At the r2SCAN meta-GGA level, SmOs<sub>2</sub>Si<sub>2</sub> (I4/mmm) shows an average volume per atom of 17.1 Å3/atom.
According to r2SCAN meta-GGA, Li<sub>5</sub>GeN<sub>3</sub> (C222<sub>1</sub>) has a net magnetic moment μ of 0.00 μ_B/atom.
According to DFT (PBE), La3Al2I2 (C2/m) has a net magnetic moment μ of 0.07 μ_B/atom.
At the r2SCAN meta-GGA level, KBS<sub>2</sub>O<sub>8</sub> (C2) shows a ρ<sub>calc</sub> of 2.57 g/cm³ and an atomization energy per atom of 4.69 eV atom⁻¹.